DFT results

tetragonal CoRuNiGa3 (I4/mmm)
functional: DFT (PBEsol)
calculated band gap: 0.00 eV

Ba2YS3, (10-10) film, about 14 Å thick (on the ordered crystal's own axes), with Sr for the outermost Ba
functional: HSE12s+SOC
calculated band gap: 0.00 eV

tetragonal Ta4PtNi(101) surface (P4/mcc), 7.8 Å film
functional: HSE06 hybrid DFT
calculated band gap: 0.00 eV

YLF (lithium yttrium fluoride), (001)-oriented surface, 5.3 Å film
functional: HISS
calculated band gap: 9.93 eV
expt.: bulk LiYF4 (scheelite, I41/a): band gap 10.3 eV (single crystal)

tetragonal La2AgGa2 (P4/mbm)
functional: HSE06 hybrid DFT
calculated band gap: 0.00 eV

orthorhombic strontium arsenide (Sr3As2) (Immm), (010)-oriented surface, 6.0 Å film
functional: DFT-LDA
calculated band gap: 0.98 eV

orthorhombic MgZn2S2Te(100) surface (Imm2), 10.0 Å film
functional: DFT (PBEsol)
calculated band gap: 1.67 eV

SrYAuSe3, thin film exposing the (010) face, about 8 Å thick (on the ordered crystal's own axes)
functional: HISS+SOC
calculated band gap: 2.96 eV

orthorhombic NbV2Ru6Zn3 (Immm)
functional: HSE03
calculated band gap: 0.00 eV

trigonal TaWMo2C4(11-20) surface (P3m1), 7.3 Å film
functional: vdW-DF3-opt2
calculated band gap: 0.00 eV

orthorhombic Hf2BN(001) surface (Cmcm), 9.5 Å film
functional: r2SCAN+SOC
calculated band gap: 0.00 eV

YPd3Au4 (I4/mmm)
functional: vdW-DF2
calculated band gap: 0.00 eV

Nb2CoAl3, thin film exposing the (10-10) face, about 13 Å thick (on the ordered crystal's own axes), with Si for the outermost Al
functional: HSE06 hybrid DFT
calculated band gap: 0.00 eV

monoclinic Pd6AuSb2(010) surface (C2/m), 6.2 Å film
functional: r2SCAN meta-GGA
calculated band gap: 0.00 eV

Mn4FeAl5 (P4/mmm)
functional: r2SCAN meta-GGA
calculated band gap: 0.00 eV

TiPt5, (100) film, about 10 Å thick, with Ir for the outermost Pt
functional: DFT (PBEsol)
calculated band gap: 0.00 eV

triclinic Pb3Se2Br2 (P-1)
functional: HSE06 hybrid DFT
calculated band gap: 1.76 eV
expt.: Pb3Se2Br2 (cubic): band gap 1.48 eV

tetragonal Ta4W5(101) surface (I4/mmm), 9.1 Å film
functional: HSE06 hybrid DFT
calculated band gap: 0.00 eV

monoclinic Ag2Zn3Ga2(001) surface (C2/m), 6.5 Å film
functional: HSE06 hybrid DFT
calculated band gap: 0.00 eV

tetragonal nickel germanide (NiGe) (P4/nmm), (001)-oriented surface, 9.6 Å film
functional: HSE06 hybrid DFT
calculated band gap: 0.00 eV

orthorhombic TaRh6Pt5 (Cmmm)
functional: HSE06 hybrid DFT
calculated band gap: 0.00 eV

hexagonal ZrCuSn(11-20) surface (P63mc), 8.8 Å film
functional: r2SCAN meta-GGA
calculated band gap: 0.00 eV

Pd5Au2Zn2 (C2/m), (010) surface, 7.9 Å film
functional: r2SCAN+SOC
calculated band gap: 0.00 eV

monoclinic Sc2AlN3 (C2/m)
functional: GW (G0W0 from r2SCAN)
calculated band gap: 1.44 eV